Simulation summary

Q: What does r2SCAN+rVV10 give for NH3 adsorption on Si(100)-2×1 with a single Cl on each atom of every dimer (coverage 0.85 per nm², intact)?
A: The d_min(N_ads-Si_surf) is 2.18 Å, the shortest N-H···Cl hydrogen bond length, from adsorbate H to acceptor Cl is 2.42 Å and the largest change in N-H bond length on adsorption is 0.006 Å.

Q: What does rev-vdW-DF2 give for CH3NHCH2CH2N(CH3)CH3 adsorbed on Ni/Si-terminated NiSi(111)?
A: The d_min(N–Si), adsorbate N to surface Si is 2.08 Å, the d_max(C-N) within the adsorbate is 1.50 Å and the intra-adsorbate C–C bond length is 1.53 Å.

Task: estimate the rev-vdW-DF2 result for CH3NHCH2CH2N(CH3)CH3 adsorbed on the Si-terminated CoSi2(111) surface.
Answer: d_min(N–Si), adsorbate N to surface Si 2.06 Å, d_max(C-N) within the adsorbate 1.50 Å and intra-adsorbate C–C bond length 1.53 Å

Q: What does r2SCAN+rVV10 give for BuNH2 adsorbed on dried amorphous SiO2, with strained, exposed Si and 1.4 free OH per nm² (coverage 0.69 per nm², intact) (remark: one small patch, and a learned potential made the glass; the surface is metastable, as it has a lower form)?
A: The d_min(N_ads-Si_surf) is 1.89 Å, the largest change in C-N bond length on adsorption is 0.043 Å and the largest C-C bond length change upon adsorption is -0.010 Å.